Calculated properties

| formula | system | method | remark | result |
|---|---|---|---|---|
| α-cristobalite SiO2(101) surface with 4.9 single silanol groups per nm² | C atom (in C5H15N2Si; bonded to 3 H and Si) of the adsorbed product of the step O-H* + SiMe2(NMe2)2 → O-SiMe(NMe2)2* + CH4, θ = 0.61 nm⁻² | r2SCAN ΔSCF on r2SCAN+rVV10 geometries | its lab check passed, but had no case like this; the product may have lower forms | core-level C 1s binding energy (from the vacuum level of the adsorbate-free surface, calibrated to one measured line) 289.81 eV |
| hydroxylated monoclinic HfO2 (-111) facet with 2.3 terminal OH and 2.3 μ-OH groups per nm² | C atom (in C2F3O2; bonded to 2 O and C) of the adsorbed product of the step OH* + CF3COOH → O2CCF3* + H2O, θ = 0.76 nm⁻² | HSE06 ΔSCF on r2SCAN+rVV10 geometries | its lab check passed, but had no case like this; the product may have lower forms; less sure, as electrons probably drifted into a level that the hole pulls down | core-level C 1s binding energy (from the vacuum level of the adsorbate-free surface, calibrated to one measured line) 294.62 eV |
| Ru(0001) surface with a 1/4 ML p(2×2) oxygen adlayer in hcp hollow sites | C atom (in C9H9O3Ru; bonded to 2 H, C and Ru; C-C 1.42 Å, C-Ru 2.25 Å) of the adsorbed product of the step Ru(dmbd)(CO)3 → C9H9O3Ru* + H* (Ru(dmbd)(CO)3 dissociates at a C-H bond of one of the diene's methyls; dmbd = 2,3-dimethylbutadiene), θ = 0.99 nm⁻² | RPBE ΔSCF on r2SCAN+rVV10 geometries | its lab check passed, but had no case like this; the product may have lower forms | core-level C 1s binding energy (from the Fermi level, calibrated to one measured line) 284.37 eV |
| bare Mo(110) | C atom (bonded to 3 H and Si; one of 3 alike) of intact adsorbed SiMe3(OMe), coverage 0.89 per nm² | PBEsol ΔSCF on r2SCAN+rVV10 geometries | its lab check passed, but had no case like this; the hole is probably overscreened in this small cell; a charge-transfer final state, so the main line may lie higher | core-level C 1s binding energy (from the Fermi level, calibrated to one measured line) 285.32 eV |
| clean Si(100)-p(2×2) with buckled dimers | C atom (bonded to 3 H and N; one of 3 alike) of intact adsorbed NMe3, θ = 0.85 nm⁻² | PBEsol ΔSCF on r2SCAN+rVV10 geometries | - | core-level C 1s binding energy (from the vacuum level of the adsorbate-free surface, calibrated to one measured line) 291.14 eV |
| a-Al2O3 (7.2 OH/nm²) | C atom (bonded to 3 H and C; one of 3 alike) of intact adsorbed tBuNH2, θ = 0.90 nm⁻² | r2SCAN ΔSCF on r2SCAN+rVV10 geometries | one small patch, and a learned potential made the glass; the surface is metastable, as it has a lower form | core-level C 1s binding energy (from the vacuum level of the adsorbate-free surface, calibrated to one measured line) 290.58 eV |